Calculated properties

Calculations on an As_{Te} center in magnesium telluride in Imm2 (under +0.5% of biaxial strain in the (110) plane, 1 in 16) with SCAN (remark: doubtful) yield a net spin magnetic moment per cell of 1 Bohr magnetons.
Calculations on a Sn_{Al} center (site 2 of 2) in indium gallium aluminum arsenide InGa₄Al₂As₇ in R3m (1 in 8) with mBEEF yield a calculated E_gap (HOMO-LUMO) of 0.000 eV.
Calculations on the praseodymium cobalt silicide PrCo₂Si₂ in I4/mmm with GGA-PBEsol yield a calculated bandgap of 0.0 eV.
Calculations on ordered In₃Se₁.₅S₂.₅ in Cm with PET-MAD-S 1.6 (machine-learned potential) yield an E_f of -0.7 eV/atom.
With SevenNet-l3i5 (machine-learned potential), we obtain for intermetallic Ni₂Fe₂CoPd₂ in Pm a G_VRH of 56.78 GPa, a Young's modulus (Voigt–Reuss–Hill average) of 154.6 GPa, a max. Γ phonon freq. (computed cell) of 348.8 cm^-1, a ΔE_mix vs. R3m Ni₂Fe₂Co₃ and R3m Ni₂Fe₂Pd₃ of 24.82 meV/atom, a Voigt-Reuss-Hill Poisson ratio ν_VRH of 0.362 and a longitudinal wave velocity of the polycrystalline aggregate of 5.226 km s⁻¹.
With GGA-PBEsol, we obtain for a neutral V_{Te} center (next to 2 Cd and 2 Hg) in ordered Cd₀.₂₅Hg₀.₇₅Te in P4̄m2 (32-atom cell, from the pure elements) a defect formation enthalpy ΔHf of 2.2 eV.
Calculations on a neutral Mo_{Ti} center in intermetallic Ti₂MoBi in P4/mmm (32-atom cell, from the pure elements) with TM (remark: doubtful: it includes the strain energy of another functional's geometry) yield a defect formation enthalpy ΔHf of 1.3 eV.
With rVV10, we obtain for a sheet of HfZr2S3Se3 in R3 (1 layer) an E_f of -1.4 eV/atom.
Calculations on a neutral V_{At} center (site 2 of 4) in CdAt₃ in C2 (32-atom cell) with r2SCAN+D3(BJ) yield a calculated largest Eg near the Fermi energy of 1.747 eV and a calculated E_gap (HOMO-LUMO) of 0.000 eV.
Calculations on the (100) face of ytterbium manganese germanide YbMn₂Ge₂ in I4/mmm (3.9 Å film) with GGA-PBEsol yield a workfunction of 4.2 eV.
With GGA-PBEsol, we obtain for the zirconium zinc antimonide Zr₄ZnSb in P4/mcc (remark: without LO-TO splitting) an ω_max(Γ) of 258 cm^-1.
Calculations on N substituting for O (next to 1 W) in WO3 in P63cm (1 in 18) with HSE yield a calculated largest Eg near the Fermi energy of 1.465 eV, a calculated E_gap (HOMO-LUMO) of 1.465 eV, a net spin magnetic moment per cell of 1 Bohr magnetons and a highest spin magnetic moment among all atomic sites of 0.562 Bohr magnetons. Experiment gives undoped WO3 (monoclinic, P21/c) a band gap of 2.8 eV.
Calculations on intermetallic NdPdPb₂ in Cmcm with PET-OMat-S (machine-learned potential) yield a volume per atom of 27 Å3/atom.
With HSE, we obtain for the (100) face of niobium nickel silicide NbNiSi₂ in P4/nmm (5.3 Å film) (remark: doubtful) a workfunction of 4.6 eV.
With LDA, we obtain for an intermetallic Ir₂AuZn₃(110) slab in P4/mmm (8.7 Å film) (remark: doubtful: it includes the strain energy of another functional's geometry) a surface energy σ of 2.0 J/m².
With optB88-vdW, we obtain for a neutral Hᵢ center in Al₇GaP₇As in Cm (32-atom cell) a calculated largest Eg near the Fermi energy of 0.944 eV and a calculated E_gap (HOMO-LUMO) of 0.000 eV.
Calculations on a 2D form of TiHfSSe₃ in Pm (1 layer) with r²SCAN yield an electron affinity χ of 5.5 eV.
Calculations on an intermetallic CrNi₅(101̄0) slab in P6̄2m (7.4 Å film) with PBEsol+DMFT yield a calculated bandgap of 0.0 eV.
With OFR2, we obtain for the vanadium tin sulfide VSnS₄ in P2₁/c an electronic DOS in a window of about ±0.4 eV centered on the Fermi energy of 0.411 states/eV per atom, a spin polarisation of the electronic states near the Fermi level of 33.60 % and a highest spin magnetic moment among all atomic sites of 1.526 Bohr magnetons.
With GGA-PBEsol, we obtain for SrIn8 in I4/mmm a lowest Γ-point phonon frequency excluding acoustic modes (imaginary reported as negative) of 21.16 cm^-1.
Calculations on Ag substituting for Nb in NbPt2 in Immm (1 in 9) with GGA-PBEsol yield a ΔE_sub of 2.7 eV.
With r²SCAN, we obtain for Re substituting for Ta in Ta2O5 in Cmmm (1 in 8) (remark: doubtful: differences from other cells or methods may come from unequal k-meshes, smearings or other settings) a highest spin magnetic moment among all atomic sites of 0.966 Bohr magnetons.
With HSE, we obtain for the (101) face of beryllium silver iodide BeAg₂I₄ in I4̄2m (11.2 Å film) a calculated bandgap of 3.9 eV.
With PET-MAD-S 1.6 (machine-learned potential), we obtain for HfNbZr2Ti4As4 in Amm2 an E_f of -1.0 eV/atom.
Calculations on the (100) face of scandium hafnium tantalum oxide ScHfTaO₆ in P4₂nm (9.6 Å film) with GGA-PBEsol yield an electron affinity χ of 4.1 eV.
Calculations on Pd substituting for Ag (14-fold site) in LaAg8Cu4 in C2/m (1 in 16) with HSE yield an electronic DOS in a window of about ±0.4 eV centered on the Fermi energy of 0.282 states/eV per atom.
With r²SCAN, we obtain for the (10-10) surface of Nb in P63/mmc (9.4 Å film) a surface energy σ of 2.2 J/m². In experiments on Nb (Im-3m), the mean surface energy is 2.1 J/m² (high temperature, printed temperature unit doubtful).
Calculations on a neutral Si_{Au} center in Au₂BaSiSe₄ in I222 (32-atom cell) with DSH (remark: doubtful) yield a calculated largest Eg near the Fermi energy of 1.044 eV.
Calculations on the (101̄0) face of calcium rhodium indium germanide Ca₃RhIn₃Ge₂ in P6̄2m (19.0 Å film) with r²SCAN yield a workfunction of 3.2 eV.
With GGA-PBEsol, we obtain for an intermetallic Nb₄Mo₃Cr(110) slab in P4/mmm (4.5 Å film) a total magnetic moment per atom of 0.2 μ_B/atom.
With HSE, we obtain for an intermetallic SrMgSn(100) slab in Pnma (16.2 Å film) an E_vac − E_VBM of 4.3 eV.
With HSE12, we obtain for a sheet of In2Po5 in C2/m (1 layer) an E_vac − E_VBM of 5.2 eV.